First-principles data

DFT (PBEsol) run on MoMnGaC (P-3m1), (11-20) surface, 7.4 Å film finished: calculated band gap = 0.00 eV